## Al(C₂H₅)₃* dissociation to Al(C₂H₅)₂* and C₂H₅* on the Al-terminated Al₃Ti(110) surface at a precoverage of 10.0 Cl nm⁻², supercell area of 1.4 nm²
optB88-vdW//rev-vdW-DF2 results
remark: the same calculation in rev-vdW-DF2 missed its lab check on clean surfaces' barriers; the surface itself rearranges; the layer has a lower arrangement that the search missed; may include a further rebuilding of the surface; no saddle was found on the path
maximum energy along the proposed reaction path, relative to the adsorbed reactant: 0.64 eV